Computed values

compound & space group & system & functional & result \\
\hline
NaCl-type InAs & - & - & LDA & DOS near EF (about ±0.2 eV) 0.568 states/eV per atom; Fermi-surface average of vF 8.519 10⁵ m/s \\
CsCl-type AuZn & - & - & WC & DOS near EF (about ±0.2 eV) 0.238 states/eV per atom; Fermi-surface average of vF 14.57 10⁵ m/s \\
Au3Ga3Sb2 & Pmm2, no. 25 & - & revTPSS & DOS near EF (about ±0.2 eV) 0.389 states/eV per atom \\
CoNiAl2 & P4/mmm & -3.6% biaxial strain in the (110) plane & PBEsol & DOS near EF (about ±0.2 eV) 0.498 states/eV per atom; Fermi-surface average of vF 4.666 10⁵ m/s; maximum local spin moment 0.000 Bohr magnetons; strain energy 9.232 meV/atom; mean in-plane stress (negative in compression) -3.648 GPa \\
MnNbO4 & I-4m2, no. 119 & - & TPSS & DOS near EF (about ±0.2 eV) 0.245 states/eV per atom; spin polarisation of the electronic states near the Fermi level 81.90 %; maximum local spin moment 3.637 Bohr magnetons \\
VSnS4 & Cmmm, no. 65 & - & SCAN & DOS near EF (about ±0.2 eV) 0.273 states/eV per atom; spin polarisation of the electronic states near the Fermi level 69.71 %; maximum local spin moment 1.339 Bohr magnetons \\
ordered Si0.5Ge0.5 & Iba2, no. 45 & +3.6% biaxial strain in (001), no Poisson relaxation & GFN1-xTB (tight binding) & DOS near EF (about ±0.2 eV) 0.058 states/eV per atom; strain energy 23.59 meV/atom; mean in-plane stress (negative in compression) 4.134 GPa \\
PtIr2Al6 & Pmmm & -0.5% biaxial strain in the (001) plane & r²SCAN & DOS near EF (about ±0.2 eV) 0.358 states/eV per atom \\
SrPtZn & Ima2, no. 46 & +1.6% biaxial strain in (001), no Poisson relaxation & LDA & DOS near EF (about ±0.2 eV) 0.417 states/eV per atom \\
Pt3PdGeSi3 & Pm, no. 6 & ε_biax = +3% in the (100) plane & PBEsol & DOS near EF (about ±0.2 eV) 0.299 states/eV per atom; strain energy 21.64 meV/atom; mean in-plane stress (negative in compression) 7.411 GPa \\
MgLa6Al & P4/mmm, no. 123 & - & PBE & DOS near EF (about ±0.2 eV) 1.281 states/eV per atom \\
ordered Mn3In0.5Ga0.5C & P4/mmm, no. 123 & ε_biax = -3% in the (001) plane & TPSS & DOS near EF (about ±0.2 eV) 0.594 states/eV per atom; spin polarisation of the electronic states near the Fermi level -53.11 %; maximum local spin moment 2.716 Bohr magnetons \\